Crystal & Space group & Method & Result \\
\hline
LaAg$_3$Se$_3$ & R$\bar{3}$, no. 148 & r²SCAN+rVV10 & ⟨V$_{Bader}$⟩(Ag) 20.8 Å³; ⟨V$_{Bader}$⟩(La) 21.4 Å³; ⟨V$_{Bader}$⟩(Se) 29.3 Å³ \\
K$_2$LaCeTe$_4$ & P2/m, no. 10 & r²SCAN+rVV10 shifted to the HSE06 gap & long-wavelength index of refraction 2.31; ε$_{inf}$ 5.32; real part of the complex refractive index at 589 nm 2.46; birefringence Δn at long wavelengths 0.136; birefringence at 589 nm 0.189; direct absorption onset at α = 1 μm⁻¹ 3.22 eV \\